DFT results

Q: What does r2SCAN+rVV10 give for wurtzite GaN alloyed with Sc at 50% of the cation sites ((0001) film, biaxial strain ε = -2%, one quasi-random cation arrangement in a Ga24Sc24N48 cell)?
A: The mean q_B(Ga) is 1.64 e, the mean q_B(Sc) is 1.88 e and the mean q_B(N) is -1.76 e.